Computed values

compound, case, functional, remark, electron-impact total ionization cross section (TICS) at 70 eV [Å²], electron-impact total ionization cross section (TICS) at 100 eV [Å²], electron-impact total ionization cross section (TICS) at 200 eV [Å²], electron-impact total ionization cross section (TICS) at 500 eV [Å²], electron-impact total ionization cross section (TICS) at 1000 eV [Å²]
gaseous PH2Et, name: ethylphosphine, binary-encounter-Bethe (BEB) theory on Hartree-Fock orbitals with an ωB97M-V threshold, not checked against measurements, 9.84, 9.39, 7.21, 4.11, 2.46
gaseous MnH(CO)5, name: pentacarbonylhydridomanganese, binary-encounter-Bethe (BEB) theory on Hartree-Fock orbitals with an ωB97M-V threshold, not checked against measurements; its ionization threshold is unsure; Hartree-Fock's electronic state may differ from DFT's, 15.4, 16.0, 14.1, 9.02, 5.68
gaseous InHBr, name: bromohydridoindium, binary-encounter-Bethe (BEB) theory on Hartree-Fock orbitals with an ωB97M-V threshold, not checked against measurements, 8.75, 8.26, 6.42, 3.79, 2.32
gaseous SeMe(NHMe), name: methyl(methylamido)selenium, binary-encounter-Bethe (BEB) theory on Hartree-Fock orbitals with an ωB97M-V threshold, not checked against measurements, 12.3, 11.8, 9.12, 5.26, 3.16